DFT results

When Li2NpSnCl8 in P-1 is calculated with r²SCAN+rVV10, the net spin moment is 0.25 μB/atom.
When Na3Cr2NpSe6 in C2/m is calculated with DFT (r2SCAN), the Cr-site Vzz is -0.54 ×10²¹ V/m², the EFG asymmetry parameter η at the Cr site is 0.10, the magnitude of CQ(Cr) is 1.95 MHz and the highest Cr NQR frequency is 0.978 MHz.
We ran r²SCAN shifted to the HSE06 gap on Li5HF4 in R-3m and found that its direct absorption onset at α = 1 μm⁻¹ is 7.08 eV, its calculated energy difference ΔE (absorption onset minus band gap) is 0.58 eV, its direct absorption onset at α = 10 μm⁻¹ is 7.08 eV, its direct-transition absorption coefficient α(589 nm) is 0.00 per μm and its ideal solar cell efficiency for a 0.5 μm thick absorber with direct absorption only is 0.0 %.
We ran DFT (r2SCAN) on CrPd5S in P4/mmm and found that its bare plasma frequency ωpl is 3.07 eV, its √⟨v_F²⟩ is 2.58 ×10⁵ m/s, its ρ0 × λ is 14.8 ×10⁻¹⁶ Ω m², its smallest principal plasma frequency is 3.05 eV, its maximum plasma frequency is 3.11 eV and its product of resistivity and electron mean free path along the most favourable axis is 14.3 ×10⁻¹⁶ Ω m².